DFT results

* tetragonal In₂PdBaGe (I4mm): r2SCAN meta-GGA K0 62 GPa
* monoclinic PdFe₃P₈ (P2/m): r2SCAN meta-GGA K0 169 GPa
* monoclinic SnZn₂Ba₂As₄ (C2/m): r2SCAN+rVV10 K0 54 GPa
* Al2(HPO3)3·4H2O (P21): r2SCAN meta-GGA K0 35 GPa
* Cu2InS3 (Fdd2): r2SCAN meta-GGA K0 78 GPa
* monoclinic GaLa₄AsSe₂ (P2/m): r2SCAN+rVV10 K0 65 GPa
* BaPdCu5P2 (P4/mmm): r2SCAN meta-GGA K0 80 GPa
* LaYTeS (R3m): r2SCAN+rVV10 K0 76 GPa
* tetragonal Rh₆NiCr (P4/mmm): r2SCAN meta-GGA K0 242 GPa
* C24H16Cd2N14O6 (P-1): r2SCAN+rVV10 K0 16 GPa
* monoclinic IrLaSr₂O₆ (C2/m): r2SCAN meta-GGA K0 132 GPa
* wurtzite-stannite ZnAg₂GeS₄: r2SCAN meta-GGA K0 64 GPa
* orthorhombic V₃CP (Cmcm): r2SCAN meta-GGA K0 238 GPa
* orthorhombic Au₆Cu₅Ni (Immm): r2SCAN meta-GGA K0 162 GPa
* tetragonal BiYBa (I4/mmm): r2SCAN+rVV10 K0 37 GPa
* tetragonal AgPd₆Mo (P4/mmm): r2SCAN meta-GGA K0 185 GPa